Calculated properties

Formula & System & Functional & Remark & Result \\
\hline
reaction Rh(acac)3* → Rh(acac)2* + acac* on Rh(111) precovered with 3.8 NH per nm² & 1.57 nm² cell, acac: acetylacetonate & RPBE//rev-vdW-DF2 & any barrier to entering the layer is left out; only an estimate, as no saddle converged & saddle-point energy with respect to the gaseous reactant 3.79 eV \\
the reaction SiH3OC(CH3)(CHC(CH3)(O))* → acac* + SiH3* on Mo(111) & acac: acetylacetonate & r²SCAN+rVV10//rev-vdW-DF2 & the same calculation in rev-vdW-DF2 missed its lab check; it probably has a faster way to split; only an estimate, as no saddle converged & saddle-point energy with respect to the gaseous reactant -4.11 eV \\
reaction Ru(cymene)(chd)* → Ru(chd)* + cymene* on Ru(0001) precovered with 10.1 H per nm² & 1.59 nm² cell, chd: 1,3-cyclohexadiene, cymene: p-cymene & RPBE//rev-vdW-DF2 & the search may have missed a lower arrangement of the layer; the path may rise further; any barrier to entering the layer is left out; only an estimate, as no saddle converged & saddle-point energy with respect to the gaseous reactant 2.49 eV \\
decomposition of adsorbed SiF$_{4}$ to adsorbed SiF$_{3}$ and adsorbed F on silicon-terminated tetragonal MoSi$_{2}$(112) with 14.5 preadsorbed fluorine atoms per square nanometer & 1.24 nm² cell & RPBE//rev-vdW-DF2 & the layer has a lower arrangement that the search missed; the surface itself rearranges; counts from the reactant's rearranged layer; the top may be too high, as its layer is in a higher form than the reactant's; may include a further rebuilding of the surface; only an estimate, as no saddle converged & saddle-point energy with respect to the gaseous reactant 4.30 eV; transition-state energy relative to that on the clean surface, both referenced to the gas phase 3.07 eV \\
elementary step POF$_{3}$* → PF$_{3}$* + O* on PF$_{3}$-precovered Ir(111) (2.9 PF$_{3}$/nm²) & 1.03 nm² cell & r²SCAN+rVV10//rev-vdW-DF2 & the same calculation in rev-vdW-DF2 missed its lab check on clean surfaces' barriers; any barrier to entering the layer is left out & saddle-point energy with respect to the gaseous reactant -0.65 eV \\
reaction Al(C2H5)3* → Al(C2H5)2* + C2H5* on Al-terminated θ-CuAl2(001) precovered with 1.1 dmap per nm² & 1.83 nm² cell, dmap: 1-dimethylamino-2-propoxide & optB88-vdW//rev-vdW-DF2 & the same calculation in rev-vdW-DF2 missed its lab check on clean surfaces' barriers; the saddle has no imaginary mode on a rigid slab; the saddle is mainly another motion than the bond's breaking & saddle-point energy with respect to the gaseous reactant -1.20 eV \\
elementary step *SiCl$_{3}$OC(CH$_{3}$)(CHC(CH$_{3}$)(O)) → *acac + *SiCl$_{3}$ over Si-terminated RhSi(011) (MnP-type cell with b < a < c) & acac: acetylacetonate & optB88-vdW//rev-vdW-DF2 & the same calculation in rev-vdW-DF2 missed its lab check & saddle-point energy with respect to the gaseous reactant -0.60 eV \\
Si$_{2}$H$_{6}$* dissociation to 2 SiH$_{3}$* on Cu(111) & - & r²SCAN+rVV10//rev-vdW-DF2 & the same calculation in rev-vdW-DF2 missed its lab check; it probably has a faster way to split & saddle-point energy with respect to the gaseous reactant -1.43 eV \\